CaBiBS4 in C2/m; r2SCAN+rVV10; exfoliation energy 22.8 meV/Å²; exfoliation energy 65 meV/atom; layer ionisation energy 6.35 eV
WTe2 in P-6m2; r2SCAN+rVV10; exfoliation energy 20.3 meV/Å²; exfoliation energy 74 meV/atom; exfoliation energy from a better stacking 22.2 meV/Å²; layer ionisation energy 4.88 eV
C3H5KN4O3S in P2_1/c; r2SCAN+rVV10; exfoliation energy 20.6 meV/Å²; exfoliation energy 24 meV/atom; layer ionisation energy 6.30 eV; layer electron affinity 1.51 eV; layer thickness between outermost nuclei 9.45 Å
C11H16Cu3N6OS3 in P-1; r2SCAN+rVV10; exfoliation energy 17.4 meV/Å²; exfoliation energy 22 meV/atom; layer ionisation energy 3.29 eV; layer electron affinity 2.96 eV
CoO2 in C2/m; r2SCAN+U+rVV10; exfoliation energy 22.4 meV/Å²; exfoliation energy 51 meV/atom; layer ionisation energy 8.69 eV; layer electron affinity 7.14 eV
Li2C5O5·2H2O in C2/c; r2SCAN+rVV10; exfoliation energy 47.4 meV/Å²; exfoliation energy 64 meV/atom; layer ionisation energy 5.04 eV; layer electron affinity 3.02 eV
C6H8Li2O4 in P-1; r2SCAN+rVV10; exfoliation energy 8.6 meV/Å²; exfoliation energy 6 meV/atom; layer ionisation energy 6.12 eV; layer electron affinity 0.55 eV; layer thickness between outermost nuclei 10.28 Å
Ge2IBr3 in C2/m; r2SCAN+rVV10; exfoliation energy 11.4 meV/Å²; exfoliation energy 55 meV/atom; exfoliation energy from a better stacking 11.8 meV/Å²
IrPtBi4 in P2/m; r2SCAN+rVV10; exfoliation energy 59.7 meV/Å²; exfoliation energy 267 meV/atom; exfoliation energy from a better stacking 60.5 meV/Å²; layer states at Fermi level 0.65 per eV per atom; layer work function 4.01 eV
Sn2VI6 in C2/m; r2SCAN+U+rVV10; exfoliation energy 11.6 meV/Å²; exfoliation energy 64 meV/atom; exfoliation energy from a better stacking 12.2 meV/Å²
CoSe in P4/nmm; r2SCAN+rVV10; exfoliation energy 29.3 meV/Å²; exfoliation energy 99 meV/atom; layer states at Fermi level 0.80 per eV per atom; layer work function 4.80 eV; layer thickness between outermost nuclei 2.92 Å
MnTaS4 in P2/m; r2SCAN+rVV10; exfoliation energy 19.8 meV/Å²; exfoliation energy 68 meV/atom; exfoliation energy from a better stacking 21.5 meV/Å²; layer states at Fermi level 0.32 per eV per atom; layer work function 5.64 eV
Sc3BrCl7 in Cm; r2SCAN+rVV10; exfoliation energy 11.5 meV/Å²; exfoliation energy 49 meV/atom; exfoliation energy from a better stacking 11.9 meV/Å²; layer states at Fermi level 0.42 per eV per atom
MoCl3 in P-31c; r2SCAN+U+rVV10; exfoliation energy 12.9 meV/Å²; exfoliation energy 53 meV/atom; layer ionisation energy 7.55 eV; layer electron affinity 3.61 eV
Zn2In2S5 in R3m; r2SCAN+rVV10; exfoliation energy 53.0 meV/Å²; exfoliation energy 76 meV/atom; exfoliation energy from a better stacking 55.3 meV/Å²; layer states at Fermi level 0.13 per eV per atom; layer band overlap 0.26 eV
MoP2O8 in P21212; r2SCAN+rVV10; exfoliation energy 19.8 meV/Å²; exfoliation energy 32 meV/atom; layer ionisation energy 9.04 eV; layer electron affinity 5.04 eV